First-principles data

gas-phase reaction Al(CH3CH(CH2)CH3)3 → AlH(CH3CH(CH2)CH3)2 + CH3C(CH2)CH3 by r²SCAN+rVV10//PBE0-D3(BJ) (remark: the same calculation in ωB97M-V missed its lab check on main-group barriers; the saddle lies below the separated products) => activation enthalpy ΔH‡ at 298 K, one step 85.9 kJ mol⁻¹
gas-phase reaction AlH2(NMe2) → AlH + HNMe2 by r²SCAN-D4//PBE0-D3(BJ) (remark: not checked against measurements; the program warned about an electronic state) => ΔH‡_298K for a single step 259.1 kJ mol⁻¹
gas-phase reaction HfI4 + cyclo[OSiH2OSiH2OSiH2] → Hf(OSiH2OSiH2OSiH2I)I3, second reactant: a molecular model of a siloxane ring of three Si; surface modeled: silica by PW6B95-D3(BJ)//ωB97X-D3(BJ) (remark: not checked against measurements) => H(TS) − H(separated reactants) at 298 K on the singlet (S = 0) surface 45.7 kJ mol⁻¹
gas-phase reaction Rh(acac)3 → Rh(acac)2(CH3) + CH3C(O)CHCO, acac: acetylacetonate by ωB97M(2)//PBE0-D3(BJ) (remark: the same calculation in ωB97M-V missed its lab check on main-group barriers; a bond opens before this saddle, over an unknown barrier) => activation enthalpy ΔH‡ at 298 K, one step 238.1 kJ mol⁻¹
gas-phase reaction Zn(NEt2)2 + NH3 → Zn(NH2)(NEt2) + HNEt2 by CCSD(T)//PBE0-D3(BJ) (remark: not checked against measurements; the saddle lies below the separated products; the barrier from the reactants' complex may be much higher) => one-step activation enthalpy at 298 K relative to the separated reactants 3.2 kJ mol⁻¹
gas-phase silylation reaction BCl₃ + Si₂Cl₆ → BCl₂SiCl₃ + SiCl₄ by PBE0-D3(BJ)//ωB97X-D3(BJ) (remark: not checked against measurements) => H(TS) − H(separated reactants) at 298 K on the singlet (S = 0) surface 224.1 kJ mol⁻¹
gas-phase reaction As(NMe2)3 + H2O → As(NMe2)2(OH) + HNMe2 by ωB97M(2)//PBE0-D3(BJ) (remark: not checked against measurements; the barrier from the reactants' complex may be much higher) => one-step activation enthalpy at 298 K relative to the separated reactants 72.9 kJ mol⁻¹
the gas-phase reaction Mg(NEt2)2 → MgH(NEt2) + EtN=CHMe by CCSD(T)//PBE0-D3(BJ) (remark: not checked against measurements; the saddle lies below the separated products) => ΔH‡_298K for a single step 127.8 kJ mol⁻¹
gas-phase reaction Ti(N(CH3)2)2Cl2 → Ti(CH3NCH2)Cl2 + HN(CH3)2 by PBE0-D3(BJ) (remark: the same calculation in ωB97M-V missed its lab check on main-group barriers; the saddle lies below the separated products) => activation enthalpy ΔH‡ at 298 K, one step 148.2 kJ mol⁻¹, activation entropy of an individual reaction step at 298 K and 1 bar -14 J/(mol K)
gas-phase reaction cyclo[CH2CHCHCH2CHCHCHCH] → cyclo[CHCHCHCHCHCHCHCH] + H2 by optB88-vdW//PBE0-D3(BJ) (remark: the same calculation in ωB97M-V missed its lab check on main-group barriers) => activation enthalpy ΔH‡ at 298 K, one step 247.5 kJ mol⁻¹
the gas-phase reaction RuO4 + B(OH)(OSiH3)2 → RuO3(OB(OSiH3)2)(OH), second reactant: a molecular model of boron's hydroxyl; surface modeled: silica by ωB97M-V//ωB97X-D3(BJ) (remark: not checked against measurements) => H(TS) − H(separated reactants) at 298 K on the singlet (S = 0) surface 125.6 kJ mol⁻¹
gas-phase addition reaction of MoO₂F₂ with CH₃OH giving MoO(CH₃O)(OH)F₂ by PW6B95-D3(BJ)//ωB97X-D3(BJ) (remark: not checked against measurements) => H(TS) − H(separated reactants) at 298 K on the singlet (S = 0) surface 44.6 kJ mol⁻¹
gas-phase reaction Si(CH3)3(OCH3) + Si(OOH)(OSiH3)3 → Si(CH3)3(OOSi(OSiH3)3) + CH3OH, second reactant: a molecular model of a hydroperoxide; surface modeled: silica by ωB97M-V//ωB97X-D3(BJ) (remark: not checked against measurements) => H(TS) − H(separated reactants) at 298 K on the singlet (S = 0) surface 76.2 kJ mol⁻¹
gas-phase reaction MoOCl4 + SiF(OSiH3)3 → MoOCl3F + SiCl(OSiH3)3, second reactant: a molecular model of a fluoride; surface modeled: silica by PW6B95-D3(BJ)//ωB97X-D3(BJ) (remark: not checked against measurements) => H(TS) − H(separated reactants) at 298 K on the singlet (S = 0) surface 77.2 kJ mol⁻¹
gas-phase reaction TaCl4(OiPr) → TaHCl4 + Me2CO by ωB97M-V//PBE0-D3(BJ) (remark: not checked against measurements; the saddle lies below the separated products; a structure keeps a stray imaginary mode) => ΔH‡_298K for a single step 157.0 kJ mol⁻¹, Gibbs free energy of activation at 298 K and 1 bar (one step) 159 kJ mol⁻¹, Gibbs free energy of activation at 500 K and 1 bar (one step) 160 kJ mol⁻¹, Gibbs free energy of activation at 700 K and 1 bar (one step) 161 kJ mol⁻¹
gas-phase addition reaction of RuO₄ with SiH₂Cl₂ giving RuO₃(SiH₂ClO)Cl by ωB97M-V//ωB97X-D3(BJ) (remark: not checked against measurements) => H(TS) − H(separated reactants) at 298 K on the singlet (S = 0) surface 116.1 kJ mol⁻¹